Formula, Symmetry, Method, Result
HfTiFe4, "F-43m, #216", r2SCAN, "sizes of spin moments (with spin-orbit coupling, Hf) 0.51 μB; sizes of spin moments (with spin-orbit coupling, Ti) 1.16 μB; sizes of spin moments (with spin-orbit coupling, Fe) 2.48 μB; net spin moment (with spin-orbit coupling) 7.08 μB per formula unit"
Ca5AgZn4, P4/mmm, r2SCAN, nearest neighbours (Ca–Zn) 3.16 Å; nearest neighbours (Ca–Ag) 3.20 Å
rutile TaO2, P42/mnm, r2SCAN, field gradient Vzz (Ta) 7.79 ×10²¹ V/m²; field gradient's asymmetry (Ta) 0.12; quadrupole coupling size (Ta) 597 MHz; highest NQR line (Ta) 128 MHz; field gradient Vzz (O) -1.87 ×10²¹ V/m²; field gradient's asymmetry (O) 0.90
YIr6Ge3Si, "P-6m2, #187", r2SCAN, mean interband ε2 from 800 to 2500 nm 27
HfMn2Al5, "I4/mmm, #139", r2SCAN, "electrons per atom (filled shells, Hf 5d) 3.6; band centre from the Fermi level (filled shells, Hf 5d) -2.54 eV; electrons per atom (filled shells, Mn 3d) 5.9; band centre from the Fermi level (filled shells, Mn 3d) -2.43 eV; electrons per atom (filled shells, Al 3p) 2.3; band centre from the Fermi level (filled shells, Al 3p) -3.84 eV"
C12H13F3N2O4, P21, r²SCAN+rVV10 shifted to the HSE06 gap, refractive index at long wavelengths 1.64; electronic permittivity 2.70; refractive index at 589 nm 1.67; birefringence at long wavelengths 0.160; birefringence at 589 nm 0.177; Abbe number 36
Fr2PdF5, "P4/mmm, #123", r²SCAN shifted to the HSE06 gap, refractive index at 589 nm (across c) 1.60; refractive index at 589 nm (along c) 2.51
HfPd5Al4, "P4/mmm, #123", r2SCAN, plasma frequency 6.13 eV; rms Fermi velocity 7.17 ×10⁵ m/s; resistivity times mean free path 10.1 ×10⁻¹⁶ Ω m²; lowest plasma frequency 4.17 eV; highest plasma frequency 6.90 eV; resistivity times mean free path along best axis 7.90 ×10⁻¹⁶ Ω m²
Zr3Te4, "P6_3/m, #176", r²SCAN+rVV10, colour CIELAB (L*) 64; colour CIELAB (a*) 3; colour CIELAB (b*) 4; colour CIELAB (C*) 5
kesterite Cu2BeSnSe4, -, r2SCAN, field gradient Vzz (Be) 0.017 ×10²¹ V/m²; field gradient's asymmetry (Be) 0.00; quadrupole coupling size (Be) 0.022 MHz; highest NQR line (Be) 0.011 MHz; field gradient Vzz (Sn) -1.89 ×10²¹ V/m²; field gradient's asymmetry (Sn) 0.00
Sr2Pd4In3Sb, "P-4m2, #115", r2SCAN, nearest neighbours (Pd–In) 2.67 Å; nearest neighbours (Pd–Sb) 2.71 Å; nearest neighbours (Sr–Pd) 3.46 Å
C10H12BrNO3, "P2_1, #4", r²SCAN+rVV10 shifted to the HSE06 gap, onset of direct absorption at 1 per μm 4.39 eV; theoretical onset above band gap 0.00 eV; onset of direct absorption at 10 per μm 4.65 eV; direct absorption at 589 nm 0.00 per μm; efficiency of an ideal solar cell 0.5 μm thick by direct absorption 0.0 %
CuAuGa2Se4, "I-4, #82", r2SCAN, hole mass (in the ab plane) 0.77 m_e; hole mass (along c) 0.46 m_e
Ga8Al3, C2/m, r2SCAN, states at the Fermi level per eV per atom of its element (Ga 4s) 0.12; states at the Fermi level per eV per atom of its element (Ga 4p) 0.24; states at the Fermi level per eV per atom of its element (Al 3p) 0.23
Sc3TiCo2, "Cmcm, #63", r2SCAN, magnetisation 0.21 T; spin polarisation at Fermi level 11 %
SrCuPaS4, "P2_1/m, #11", r2SCAN, volume 22.1 Å³ per atom
Sc2ZrNiCu2In3, "Amm2, #38", r2SCAN, colour CIELAB (L*) 78; colour CIELAB (a*) 2; colour CIELAB (b*) 5; colour CIELAB (C*) 6
CuAu-I In0.5Al0.5As, -, r²SCAN+rVV10, "electrons per atom (filled shells, In 5s) 1.0; band centre from the valence band top (filled shells, In 5s) -5.81 eV; electrons per atom (filled shells, In 5p) 1.7; electrons per atom (filled shells, Al 3p) 1.7; electrons per atom (filled shells, As 4s) 1.5; band centre from the valence band top (filled shells, As 4s) -10.75 eV"
La8CoGa3, "P6_3mc, #186", r2SCAN, mean Bader charge (La) 0.89 e; mean Bader charge (Co) -1.80 e; mean Bader charge (Ga) -1.78 e
K3Tb2YO6, "C2/m, #12", r2SCAN, energy of formation -3.01 eV per atom
C18H22CuN4O8S2, "P-1, #2", r²SCAN+rVV10, elastic constant (C44) 10.0 GPa; elastic constant (C55) 22.6 GPa; elastic constant (C66) 13.5 GPa; elastic constant (C14) -8.0 GPa; elastic constant (C15) -10.4 GPa; elastic constant (C16) 8.4 GPa
MgNi4Sn6, "I-42m, #121", r2SCAN, energy of formation -0.10 eV per atom
Sc5Ga2, "Ibam, #72", r2SCAN, nearest neighbours (Sc–Ga) 2.84 Å; nearest neighbours (Sc–Sc) 3.00 Å
PdIBr, "P2_1/c, #14", r²SCAN+rVV10, volume 28.7 Å³ per atom